compound	symmetry	system	method	remark	result
tetragonal uranium oxide selenide	P4/nmm	neutral U vacancy ($\mathrm{V_{U}}$), 24-atom simulation cell	LDA+U	-	cell spin magnetic moment 11.21 μ_B; largest single-site spin moment (m$_{max}$) 1.600 μ_B
monoclinic Ga$_{4}$CaO$_{7}$	C2/c	Ti dopant on a Ga site ($\mathrm{Ti_{Ga}}$) (site 2 of 2), 1/8 substitution	r²SCAN+D3(BJ)	-	cell spin magnetic moment 0.944 μ_B; largest single-site spin moment (m$_{max}$) 0.576 μ_B
MnFe2Al	I4/mmm	Sn substituting for Mn, 1 in 8	BEEF-vdW	doubtful: the moment doesn't fit the electron count, so bands are partly filled on this k-mesh	cell spin magnetic moment 1.585 μ_B; largest single-site spin moment (m$_{max}$) 2.251 μ_B
rutile VO2	P42/mnm	Co substituting for V, 25% Co	hybrid DFT (HSE06)	-	cell spin magnetic moment 1.999 μ_B; largest single-site spin moment (m$_{max}$) 0.901 μ_B
monoclinic Cu$_{4}$Tl$_{3}$NaTe$_{2}$O$_{12}$	C2/m	Pb dopant on a Tl site ($\mathrm{Pb_{Tl}}$) (site 2 of 2), 1/6 substitution	DFT (r2SCAN)	not the ground state	cell spin magnetic moment 7 μ_B; largest single-site spin moment (m$_{max}$) 0.613 μ_B
tetragonal lead titanium oxide	P4mm	Ru dopant on a Pb site ($\mathrm{Ru_{Pb}}$), 1/8 substitution	DFT-PBEsol	-	cell spin magnetic moment 2 μ_B; largest single-site spin moment (m$_{max}$) 1.298 μ_B
monoclinic ordered Sc$_{0.2}$In$_{0.8}$N	Cm	neutral native N interstitial ($\mathrm{N_{i}}$), 30-atom simulation cell	DFT-PBEsol	-	cell spin magnetic moment 1.072 μ_B; largest single-site spin moment (m$_{max}$) 0.273 μ_B
B3 zinc(II) oxide	-	Ru dopant on a Zn site ($\mathrm{Ru_{Zn}}$), 1/16 substitution	AM05	doubtful: the moment doesn't fit the electron count, so bands are partly filled on this k-mesh	cell spin magnetic moment 4.405 μ_B; largest single-site spin moment (m$_{max}$) 3.210 μ_B
thortveitite-type In2Ge2O7	C2/m	Cu substituting for Ge, 1 in 6	WC	-	cell spin magnetic moment 1 μ_B; largest single-site spin moment (m$_{max}$) 0.316 μ_B
triclinic Cs$_{2}$SbSnH	P-1	neutral native Sb interstitial ($\mathrm{Sb_{i}}$), 30-atom simulation cell	DFT-PBEsol	doubtful: the moment doesn't fit the electron count, so bands are partly filled on this k-mesh	cell spin magnetic moment 0.766 μ_B; largest single-site spin moment (m$_{max}$) 0.119 μ_B
tetragonal PtRh$_{2}$Fe	P4/mmm	neutral Rh vacancy ($\mathrm{V_{Rh}}$), 32-atom simulation cell	hybrid DFT (HSE06)	doubtful	cell spin magnetic moment 36.32 μ_B
AgAlTe2	I-42d	Fe substituting for Al, 25% Fe	PBEsol+U	-	cell spin magnetic moment 5.001 μ_B; largest single-site spin moment (m$_{max}$) 3.715 μ_B
orthorhombic barium titanium oxide	C222$_{1}$	Gd dopant on a Ba site ($\mathrm{Gd_{Ba}}$) (site 1 of 2), 1/6 substitution	DFT-PBEsol	doubtful	cell spin magnetic moment 6.696 μ_B; largest single-site spin moment (m$_{max}$) 6.827 μ_B
InGa2P3	P2	neutral P vacancy (next to 3 Ga and 1 In), 24-atom cell	DFT (r2SCAN)	doubtful	cell spin magnetic moment 0.333 μ_B; largest single-site spin moment (m$_{max}$) 0.048 μ_B
tetragonal dizinc titanate	P4$_{3}$22	Ta dopant on a Ti site ($\mathrm{Ta_{Ti}}$), 1/4 substitution	DFT (LDA)	doubtful: the moment doesn't fit the electron count, so bands are partly filled on this k-mesh	cell spin magnetic moment 0.664 μ_B; largest single-site spin moment (m$_{max}$) 0.259 μ_B
rhombohedral TiTlCs$_{2}$Cl$_{6}$	R-3	Se dopant on a Cl site ($\mathrm{Se_{Cl}}$), 1/18 substitution	r²SCAN+D3(BJ)	-	cell spin magnetic moment 2 μ_B; largest single-site spin moment (m$_{max}$) 0.869 μ_B
monoclinic SnPbS$_{2}$	P2$_{1}$/c	Al dopant on a Pb site ($\mathrm{Al_{Pb}}$), 1/8 substitution	r²SCAN+rVV10	-	cell spin magnetic moment 1 μ_B; largest single-site spin moment (m$_{max}$) 0.225 μ_B
trigonal MoTaSe$_{2}$Te$_{2}$	P3m1	As dopant on a Te site ($\mathrm{As_{Te}}$) (site 1 of 4), 1/12 substitution	r²SCAN+rVV10	doubtful	cell spin magnetic moment 4.933 μ_B; largest single-site spin moment (m$_{max}$) 0.539 μ_B
monoclinic BiSr$_{4}$Br$_{5}$	C2/m	neutral Br vacancy ($\mathrm{V_{Br}}$) (site 3 of 3), 30-atom simulation cell	DFT (r2SCAN)	-	cell spin magnetic moment 1 μ_B; largest single-site spin moment (m$_{max}$) 0.058 μ_B
4H-tin(IV) sulfide	-	Ag dopant on a Sn site ($\mathrm{Ag_{Sn}}$), 1/8 substitution	DFT (r2SCAN)	doubtful: the moment doesn't fit the electron count, so bands are partly filled on this k-mesh	cell spin magnetic moment 0.800 μ_B; largest single-site spin moment (m$_{max}$) 0.146 μ_B
Ni2SiO4	Fd-3m	Ca substituting for Ni, 1 in 16	r²SCAN+rVV10	-	cell spin magnetic moment 30 μ_B; largest single-site spin moment (m$_{max}$) 1.684 μ_B
orthorhombic mercury tetraborate	Pmn2$_{1}$	neutral Hg vacancy ($\mathrm{V_{Hg}}$), 48-atom simulation cell	DFT-PBEsol	-	cell spin magnetic moment 2 μ_B; largest single-site spin moment (m$_{max}$) 0.266 μ_B
MgZnSe2	P1	Ga substituting for Zn (site 2 of 3), 1 in 6	LAK	doubtful	cell spin magnetic moment 0.333 μ_B; largest single-site spin moment (m$_{max}$) 0.108 μ_B
tetragonal SnZn$_{2}$Se$_{4}$	I-42m	Sb dopant on a Sn site ($\mathrm{Sb_{Sn}}$), 1/5 substitution	vdW-DF2	-	cell spin magnetic moment 0.924 μ_B; largest single-site spin moment (m$_{max}$) 0.110 μ_B